formula & space group & case & theory & remark & result \\
\hline
Mg atom added to borophosphosilicate glass (3 B : 2 P : 14 Si) & - & charge state +2, ground-state site in each structural model, averaged over models & DFT (r2SCAN) & this method missed its lab check; the glass is a bond-switching model & nearest-neighbour distance from Mg 1.91 angstrom \\
surface-hydroxylated (0001) α-Al$_{2}$O$_{3}$ (areal density of bridging OH = 15.3 nm⁻²) & - & C atom (in a molecule with no bond to the surface; bonded to 2 H and 2 C; one of 2 alike) of intact adsorbed Ru(EtCp)2, areal coverage of 0.73 per square nanometer & r2SCAN on r2SCAN+rVV10 geometries & - & ground-state QTAIM charge of C 0.07 e; atoms-in-molecules (AIM) charge on C with the core vacancy present and its charge counted -1.07 e; core-hole-induced increase in the adsorbate's Bader electron count (overestimates CT) 0.05 \\
amorphous InGaZnO4 with 6.9 OH per nm² & - & band of the O-H stretch of hydrogen-bonded OH bonded to In and Zr (one mode per cell) at the reacting site after the step O-ZrCl3* + H2O → O-ZrCl2(OH)* + HCl (earlier: ZrCl4 binds at O-H and loses Cl as HCl), 1.2 nm² cell & r2SCAN+rVV10 & one small patch, and a learned potential made the glass; other bonds also changed, which the equation doesn't show; the product may have lower forms & avg. bond length (stretching bonds) 0.999 angstrom; Cartesian force constant of the bonded pair projected onto the bond axis 32.1 eV/Å²; hydrogen-to-oxygen distance in the hydrogen bond 1.60 angstrom \\
cyclo[C(CH(CH$_{2}$)(CH$_{3}$))CHCHC(CH$_{3}$)CHCH](ads) + O(ads) → cyclo[C(C(CH$_{2}$)(CH$_{3}$))CHCHC(CH$_{3}$)CHCH](ads) + OH(ads) on Ru(10-15) & - & - & harmonic transition-state theory on rev-vdW-DF2 & this method missed its lab check on barriers; a lower path, on which other bonds change too, may exist & log10 of the forward rate constant in s⁻¹ at 200 °C, per site at unit coverages -2.7; log10 of the forward rate constant in s⁻¹ at 300 °C, per site at unit coverages 0.0; log10 of the forward rate constant in s⁻¹ at 400 °C, per site at unit coverages 1.9; log₁₀(k_−1/s⁻¹), reverse step, per site with θ = 1 for each reacting adsorbate, T = 300 °C -2.8 \\
fluorinated m-HfO$_{2}$(-111) at a coverage of 18.3 F atoms nm⁻² & - & Hf atom (bonded to 3 N and 5 C, and to F of the surface) of intact adsorbed HfCp(NMe2)3, areal coverage of 0.76 per square nanometer & HSE06 ΔSCF on r2SCAN+rVV10 geometries & its lab check passed, but had no case like this; the surface is metastable, as it has a lower form; its calibration, in a metal, may not carry over; a bond of the surface opens; less sure for a transition metal in a compound & E$_{B}$(Hf 4f7/2) (adsorbate-free surface E$_{vac}$ = 0, calibrated to one experimental line) 22.55 eV \\
amorphous In-Ga-Zn oxide (In:Ga:Zn = 1:4:1) & - & O atom (bonded to 1 Ga and 2 Zn; to 2 Ga and 2 Zn without the defect; 3.01 Å from the defect) at an O vacancy holding two H (charge 0; as two H on metals; the missing O was bonded to 1 In, 1 Ga and 2 Zn; nearest metals Zn at 1.9 Å, Zn at 2.0 Å, In at 2.2 Å, Ga at 2.3 Å and Ga at 3.6 Å) & HSE06 on r2SCAN geometries & such values missed their lab check; a learned potential made the glass; includes a lasting rearrangement of the glass & ¹⁷O NMR quadrupolar coupling parameter C_Q -2.40 MHz \\
SiO$_{2}$(101) (α-cristobalite, single SiOH: 4.9 nm⁻²) & - & C atom (in C8H17FeN2; bonded to H, N and 2 C; one of 2 alike) of the adsorbed product of the step O-H* + Fe(iPr-amd)2 → O-Fe(iPr-amd)* + HiPr-amd (iPr-amd = N,N'-diisopropylacetamidinato), areal coverage of 0.61 per square nanometer & PBEsol ΔSCF on r2SCAN+rVV10 geometries & its lab check passed, but had no case like this; the product may have lower forms; less sure, as electrons probably drifted into a level that the hole pulls down & E$_{B}$(C 1s) (adsorbate-free surface E$_{vac}$ = 0, calibrated to one experimental line) 290.98 eV \\
pristine bixbyite In$_{2}$O$_{3}$(111) & - & band of the Hf-O stretch of O bonded to Hf and two In (one mode per cell) at the reacting site after the step HfCl4 → HfCl3* + Cl*, 1.8 nm² surface cell & DFT (PBEsol) & the product may have lower forms & avg. bond length (stretching bonds) 1.991 angstrom \\
isolated Mg adatom at the A-type step (square microfacet) of Ag(111) & - & - & DFT (PBEsol) & the same calculation in r2SCAN+rVV10 missed its lab check on metal adatoms & ΔE$_{ads}$ at the bottom of the step, from the free atom (negative for exothermic adsorption) -2.201 eV \\
amorphous indium-zinc oxide (1:3 In:Zn) & - & Zn atom (bonded to 5 O; 3.75 Å from the defect) at an O vacancy with one H 4.1 Å away (charge -1; as H on metal; the missing O was bonded to 1 In and 3 Zn; the metals nearest to the vacant site are In at 1.4 Å, Zn at 1.8 Å, Zn at 2.1 Å, Zn at 2.7 Å and Zn at 3.3 Å) & LAK on r2SCAN geometries & such values missed their lab check; a learned potential made the glass; it may ionize in a larger cell; metals trap two of the electrons, and in HSE06 such forms are almost never as stable as charge +1 & ⁶⁷Zn quadrupole coupling constant (C_Q) -12.3 MHz \\
scandium trialuminide & Pm-3m, no. 221 & L12 structure, P = 4 GPa held constant, [100] uniaxial tension, other stresses relaxed, stress and strain zeroed at the hydrostatic state & DFT (r2SCAN) & past the first instability in r2SCAN & volumetric strain at a tensile strain of 15% 9.9 %; volumetric strain at a tensile strain of 17.5% 11.4 %; volumetric strain at a tensile strain of 20% 13.2 %; volumetric strain at a tensile strain of 22.5% 15.2 %; volumetric strain at a tensile strain of 25% 16.9 %; volumetric strain at a tensile strain of 27.5% 18.6 % \\
an O vacancy with added 2 F near the interface of amorphous HfO2 on amorphous Al2O3 & - & 0.1 Å into the amorphous Al2O3 from interface 1 & TASK & one site in one model; shallow levels aren't counted; includes a wider rearrangement of the stack; its depth differs with its charge & most stable defect charge state with the Fermi energy at the amorphous HfO$_{2}$ valence-band edge 2 e; defect charge state with the Fermi level at the conduction band edge of amorphous HfO$_{2}$ 0.00 e \\
NbC & Fm-3m & interstitial Rh & DFT (r2SCAN) & not checked against measurements & dissolution energy of Rh, referenced to bulk Rh 6.91 eV \\
rutile tin dioxide & P4$_{2}$/mnm, no. 136 & Sn-site W, charge +1, spin 1/2, about D2h symmetry, nucleus: Sn with 6 O at 2.06 to 2.11 Å, 3.73 Å from the atom with the most spin, mean of 4 alike & hybrid DFT (HSE06) & sensitive to the k-mesh; the isotropic part lacks core polarization & smallest-magnitude ¹¹⁹Sn A-tensor principal component -198 MHz; principal ¹¹⁹Sn hyperfine coupling constant of intermediate magnitude -198 MHz; A(¹¹⁹Sn) principal value (largest in magnitude) -214 MHz \\
gaseous Se(SiH3)2 & - & name: bis(silyl)selenium & G0W0@ωB97X-D3(BJ)//ωB97X-D3(BJ) & - & electron binding energy of occupied level 7, numbered downward from the highest with degenerate levels taken together 18.2 eV \\
amorphous InGaZnO_x (In/Ga/Zn molar ratio 5/1/3) & - & Zn atom (bonded to 4 O; 3.48 Å from the defect) at interstitial H (charge -1; as a hydroxyl; nearest metals Zn at 2.6 Å, Zn at 2.6 Å, In at 2.6 Å, In at 2.6 Å and Ga at 2.7 Å) & DFT (r2SCAN) & such values missed their lab check; a learned potential made the glass; metals trap two of the electrons, and in HSE06 such forms are almost never as stable as charge +1; includes a lasting rearrangement of the glass & ⁶⁷Zn quadrupole coupling constant (C_Q) -8.8 MHz; asymmetry parameter of the nuclear quadrupole interaction 0.51 \\
ReF$_{6}$ + Al(CH$_{3}$)$_{2}$Cl → ReClF$_{5}$ + Al(CH$_{3}$)$_{2}$F (gas-phase ligand exchange) & - & - & r2SCAN-D4//ωB97X-D3(BJ) & not checked against measurements; strong spin-orbit coupling is left out & relative enthalpy of the transition state at 298 K, doublet path, step 1/2, versus separated reactants -9.9 kJ mol⁻¹ \\
additional phosphorus atom in the amorphous Ta$_{50}$N$_{32}$O$_{18}$ matrix & - & starting positions at the largest voids, after relaxation, mean over sites & DFT (r2SCAN) & not checked against measurements; a learned potential made the glass; the glass settled further at some sites & dissolution energy relative to bulk P -0.88 eV \\
elementary step NH$_{2}$N* + * → NH$_{2}$* + N* on Pt(111) & - & - & optB88-vdW//rev-vdW-DF2 & not checked against measurements & ΔE$_{r}$ (each adsorbed species calculated separately) -0.50 eV \\
amorphous indium-gallium oxide (3:1 In:Ga) & - & O atom (bonded to 2 In and 1 Ga; 3.72 Å from the defect) at interstitial H (charge +1; as a hydroxyl; nearest metals Ga at 2.4 Å, In at 2.6 Å, In at 2.7 Å, In at 2.8 Å and In at 3.1 Å) & LAK on r2SCAN geometries & such values missed their lab check; a learned potential made the glass & ¹⁷O NMR quadrupolar coupling parameter C_Q 4.52 MHz \\
c-CH(SiI$_{3}$)CHCHCHCH on Ti$_{5}$Si$_{3}$(0001) with mixed Si/Ti termination & - & - & detailed balance with unit sticking on rev-vdW-DF2 & this method missed its lab check on binding energies; the program warned about an electronic state; some starts fell apart, so it may be short-lived & log10 of the thermal desorption rate constant k$_{des}$ in s⁻¹ at 200 °C -6.9; log10 of the thermal desorption rate constant k$_{des}$ in s⁻¹ at 300 °C -2.3; log10 of the thermal desorption rate constant k$_{des}$ in s⁻¹ at 400 °C 0.9 \\
SiH3SiH2SiH2 adsorbed on Si-terminated Mo3Si(110) precovered with 8.9 Cl per nm² & - & 1.35 nm² cell & RPBE//rev-vdW-DF2 & the same calculation in rev-vdW-DF2 missed its lab check on clean surfaces; the surface itself rearranges; the layer rearranges into a higher form than its reference, and a lower one may exist; an adsorbed state may be short-lived & formation energy relative to SiH$_{4}$(g) and H$_{2}$(g) 1.73 eV \\
HZO & Pc, no. 7 & Hf-site Y paired with a H interstitial, polar orthorhombic phase, Hf and Zr in alternate (001) planes, charge -1, spin 1/2, about C1 symmetry, nucleus: O with 2 Zr at 2.11 to 2.30 Å and 2 Hf at 2.13 to 2.20 Å, 2.3 Å from the atom with the most spin & DD-PBE0 on HSE06 geometries & this charge is never the stable one & isotropic part of the ¹⁷O hyperfine tensor -7.18 MHz; anisotropic part b of the ¹⁷O hyperfine interaction (A∥ = a$_{iso}$ + 2b) -3.19 MHz; ¹⁷O quadrupole coupling constant -1.14 MHz; net unpaired spin inside the atomic Voronoi polyhedron 0.032 electrons \\
amorphous GeSe & - & reaction Ge-Se + NH3 → Ge-NH2 + H-Se of one molecule with one Ge-Se bond, at one 2.4 Å bond picked as typical, with the attacked Ge bonded to 2 Se and 2 Ge, and the leaving Se to 2 Ge at an angle of 94° to the bond & PBE0-D3(BJ) on r2SCAN+rVV10 geometries & a learned potential made the glass; a higher saddle may lie on the way & theoretical Γ-point band gap of the cell at the transition state 1.73 eV \\